Calculated properties

Crystal; Symmetry; Case; Theory; E_vac − E_VBM [eV]; observed
rhombohedral CrBr₃; -; 2D slab, 1-layer; rev-vdW-DF2; 6.38; -
Pb₆SSe₂Te₃(010) surface; C2/m; 19.9 Å thick layer; PBEsol; 4.65; -
MgCdSTe(11-20) surface; P3m1; 8.6 Å thick layer; LDA; 6.03; -
Pb₂SSe(11-20) surface; R-3m; 8.6 Å thick layer; PBEsol; 4.59; -
GaTe; R3m; 2D slab, 1-layer; optB88-vdW; 5.43; GaTe (C2/m): ionisation energy 4.95 eV
Al₂Ga₂P₃Cl₃; -; (100) slab, around 10 Å in thickness, indices relative to the ordered structure's axes, outermost P exchanged for N; LDA; 6.64; -
GeSiO₄(001) surface; P2₁; 7.1 Å thick layer; PBE; 8.07; -
AlGaInSb₃(100) surface; Imm2; 8.9 Å thick layer; HSE06@PBE; 4.87; -